{"formula": "bare Ru(0001)", "case": "C atom (in C2H6ClSi; bonded to 3 H and Si, and to Ru of the surface) of reacted SiMe2Cl2 (split into C2H6ClSi (on Ru) and Cl (on Ru)), coverage 0.99 per nm²", "xc": "PBEsol ΔSCF on r²SCAN+rVV10 geometries", "remark": "its lab check passed, but had no case like this; other products may be lower", "C 1s BE (vs. E_F, one-point calibration to experiment) [eV]": 283.72}